Computed values

## Si(100)-(2×1), with one OH and one H on each dimer, and every OH on the same side of the row, gain peak (mostly the O-H stretch of OH bonded to Si) in the infrared difference spectrum (after less before, reacting groups only, field normal to the surface, 20 cm-1 line width) of the step O-H* + O-MoO2Cl* → (O)2MoO2* + HCl (earlier: MoO2Cl2 binds at O-H and loses Cl as HCl), 1.2 nm² cell
r²SCAN+rVV10 results
remark: not checked against measurements; the product may have lower forms
ΔIIR gained per cell (equal-height single line): 19 km/mol

## Q³ α-cristobalite SiO2(101) surface (4.9 SiOH nm⁻²), gain peak (mostly the antisymmetric C-H stretch of CH3 bonded to In) in the infrared difference spectrum (after less before, reacting groups only, field normal to the surface, 20 cm-1 line width) of the step O-SiMe3* + InMe3 → O-InMe2* + SiMe4 (earlier: SiMe3(NMe2) binds at O-H and loses NMe2 as HNMe2), 1.6 nm² surface cell
r²SCAN+rVV10 results
remark: not checked against measurements; the product may have lower forms
ΔIIR gained per cell (equal-height single line): 12 km/mol

## SH/H-terminated Ge(100)-(2×1) (one of each per dimer, all SH on the same side of the dimer row), gain peak (mostly the antisymmetric C-H stretch of CH3 bonded to N; the higher in wavenumber of 2 such) in the infrared difference spectrum (after less before, reacting groups only, field normal to the surface, 20 cm-1 line width) of the step S-H* + Hf(NMe2)4 → S-Hf(NMe2)3* + HNMe2, 1.3 nm² surface cell
r²SCAN+rVV10 results
remark: not checked against measurements; the product may have lower forms
ΔIIR gained per cell (equal-height single line): 3.4 km/mol

## hydroxylated α-Al2O3(0001) surface with 15.3 bridging OH groups per nm², gain peak (mostly the C-H stretch of CH bonded to two C and Ru) in the infrared difference spectrum (after less before, reacting groups only, field normal to the surface, 20 cm-1 line width) of the step Ru(chd)(CO)3 → Ru(chd)(CO)2* + CO (chd = 1,3-cyclohexadiene), 1.4 nm² surface cell
r²SCAN+rVV10 results
remark: not checked against measurements; the product may have lower forms
ΔIIR gained per cell (equal-height single line): 9.9 km/mol

## clean (111) surface of iridium, gain peak (mostly the symmetric C-H stretch of CH3 bonded to Pt) in the infrared difference spectrum (after less before, reacting groups only, field normal to the surface, 20 cm-1 line width) of the step Pt(MeCp)Me3 → C9H15Pt* + H* (Pt(MeCp)Me3 dissociates at a C-H bond of the ring's methyl), 1.0 nm² surface cell
r²SCAN+rVV10 results
remark: not checked against measurements; the product may have lower forms
ΔIIR gained per cell (equal-height single line): 20 km/mol